DFT results

The (010) surface of ordered PdGe0.5Si0.5 [Pmn21] (11.6 Å thick film) was studied in PBE, where its work function equals 4.6 eV. Within PBE, a (110) film of Li (about 10 Å thick, with Pb for the outermost Li) is found to have a work function of 4.0 eV.